First-principles data

compound  system  functional  remark  result
CH3NCH(O)O adsorbed on the Cu(111) surface  -  rev-vdW-DF2  this method missed its lab check; some starts fell apart, so it may be short-lived  formation energy referenced to gas-phase CH4, NH3, H2O and H2 4.04 eV
non-crystalline Al2O3 with 7.2 surface OH groups per square nanometer  reaction [C4H10O3Si]H* + MoO2Cl2 → [C4H10O3Si]MoO2Cl* + HCl at a full inhibitor layer of butyltrihydroxysilane (bound by Si(nBu)(OH)3 + OH* → SiC4H11O3* + H2O; 3.6 per nm²), cell footprint 1.11 nm²  rev-vdW-DF2//r²SCAN+rVV10  not checked against measurements; an unconfirmed saddle; one patch of a glass that a learned potential made; the slab has a lower form  energy of the transition state with respect to the separated reactants 0.36 eV; barrier height measured from the adsorbed state 0.80 eV